Computed values

RbGaP4O12 (C2/m, No. 12) | r2SCAN | distance to the next valence band: 0.00 eV
La2MgPd3Ge4 (P-4m2, No. 115) | r2SCAN | resistivity times mean free path along worst axis: 29.0 ×10⁻¹⁶ Ω m²